Compound; Space group; Theory; E_form [eV atom⁻¹]
Ni3O5Ti; P21/c; r²SCAN+U; -1.90
AlBO4V; P21/c; r²SCAN+U; -2.80